Calculated properties

* Ni3PdSc4 (space group R-3m, No. 166): SG4 density of states N(E) averaged over approximately EF ± 0.2 eV 0.683 states/eV per atom
* F6K2NaZn (space group I4/m, No. 87): r2SCAN meta-GGA (remark: doubtful) ΔEf -2.6 eV/atom
* InB3P3As (space group Cm): DFT (PBEsol) mean atomic volume 15 Å³ per atom
* Fe4ReV (space group F-43m, No. 216), biaxial ε∥ = -2%, (001) plane: DFT (PBEsol) strain energy 14.04 meV per atom, average in-plane stress (σxx + σyy)/2 (tensile > 0) -10.15 GPa
* Se8Sn2TaV (space group P-1, No. 2): PET-OMat-S (machine-learned potential) (remark: doubtful: it includes the strain energy of another functional's geometry) ΔEf -0.5 eV/atom
* RbRhS2 (space group R3m, No. 160), at the lattice parameters of CsRhS2: r2SCAN meta-GGA Hill shear modulus 31.31 GPa, E_VRH 78.15 GPa, elastic stiffness coefficient c11 117.2 GPa, elastic stiffness coefficient c12 35.63 GPa, elastic stiffness coefficient c13 21.70 GPa
* CGe6Si5 (space group Pm, No. 6): r2SCAN meta-GGA density of states N(E) averaged over approximately EF ± 0.4 eV 0.054 states/eV per atom
* Nb6GaBi (space group Pm-3): N12 (remark: without LO-TO splitting) highest optical phonon frequency at Γ 203 cm⁻¹
* Cr2N5Nb2V (space group P-1, No. 2), P-1 atomic arrangement: HISS maximum atom-resolved spin moment 2.616 μB
* URuGa (space group P-62m), +1.5% uniaxial strain along [0001]: DFT (PBEsol) mean atomic volume 17 Å³ per atom
* Ca2N2Ni (space group C2/m, No. 12): r2SCAN+rVV10 density of states N(E) averaged over approximately EF ± 0.2 eV 0.254 states/eV per atom
* Cu3AgZn2Si2Te8 (space group C2), +1% biaxial strain in the (010) plane: ωB97X theoretical energy band gap 5.1 eV
* LaMnNSi (space group P4/nmm, No. 129), uniaxial [001] strain of -3.6%: DFT (PBEsol) mean atomic volume 15 Å³ per atom
* AuP2U (space group I4/mmm, No. 139): DFT (PBEsol) mean atomic volume 17 Å³ per atom
* Ba3Mg4Zn2Sb6 (space group P31m): M06-SX theoretical direct gap Eg,dir 1.296 eV
* FeNi2Te4 (space group C2/m, No. 12): DFT (PBEsol) distance from nickel to the closest atom in its first coordination shell 2.542 angstrom, maximum distance from Ni to its first-shell neighbors 2.737 angstrom